First-principles data

When the hafnium tin oxide HfSnO$_4$ [Cmmm, No. 65] (-1% uniaxial strain along [001]) is calculated with PET-OMat-S (machine-learned potential), the energy relative to the unstrained cell is 1.324 meV/atom and the uniaxial stress, positive in tension is -3.357 GPa.